Simulation summary

When the reaction O-H* + SiMe3(NEt2) → O-SiMe2(NEt2)* + CH4 (first ligand exchange) on hydroxylated (101) surface of α-cristobalite SiO2, 4.9 OH nm⁻², all single silanols (surface cell area 1.63 nm²) is calculated with r2SCAN+rVV10, the length of the new Si-O bond in the product is 1.67 Å.
We ran r2SCAN+rVV10 on the reaction O-H* + O-Si(SiCl3)Cl2* → (O)2Si(SiCl3)Cl* + HCl (later ligand exchange; following O-H* + Si2Cl6 → O-Si(SiCl3)Cl2* + HCl; the grafted Si is bonded to one O of the surface; SiCl3 = trichlorosilyl) on 2×1-reconstructed Si(100) with OH and H sharing each dimer and no alternation of the OH side along the row (surface cell area 1.18 nm²) (remark: may be largely strain) and found that its length of the new Si-O bond in the product is 1.63 Å.
When the reaction O-H* + SiH3Cl → O-SiH3* + HCl on amorphous Al2O3 with 7.2 OH per nm² (1.11 nm² cell) is calculated with r2SCAN+rVV10 (remark: one patch of a glass that a learned potential made; other bonds change too; the slab has a lower form), the length of the new Si-O bond in the product is 1.61 Å.
We ran r2SCAN+rVV10 on the reaction O-H* + SiMe2(tBu)(NMe2) → O-SiMe2(tBu)* + HNMe2 (SiMe2(tBu)(NMe2) = (tert-butyl)(dimethylamino)dimethylsilane) on amorphous HfO2 film surface with an areal OH density of 6.7/nm² (1.19 nm² surface unit cell) (remark: one patch of a glass that a learned potential made) and found that its length of the new Si-O bond in the product is 1.67 Å.